With PBEsol ΔSCF on r²SCAN+rVV10 geometries, we obtain for a surface W atom (bonded to 10 W, and to Si of the adsorbate; 0.1 Å above the adsorbate-free surface's top heavy atom) beside reacted SiH2Cl2 (split into SiH2 (on W) and 2 × Cl (on W)) on adsorbate-free W(110) (coverage 0.88 per nm²) (remark: its lab check passed, but had no case like this; other products may be lower) a W 4f7/2 BE (vs. EF, one-point calibration to experiment) of 31.19 eV and a W 4f7/2 binding energy shift relative to the substrate peak of -0.20 eV.